First-principles data

When the 24 In atoms in low-density a-InGaZnO4 (ρ = 5.53 g/cm³) (pristine structure from quench run 1) is calculated with r2SCAN with semicore states (remark: such values missed their lab check, which had only other elements; a learned potential made the glass), the mean absolute ¹¹⁵In quadrupolar coupling constant C_Q over all sites is 224 MHz, the mean abs(C_Q) of ¹¹⁵In (11 sites, In–O CN = 5) is 246 MHz and the mean abs(C_Q) of ¹¹⁵In (13 sites, In–O CN = 6) is 206 MHz.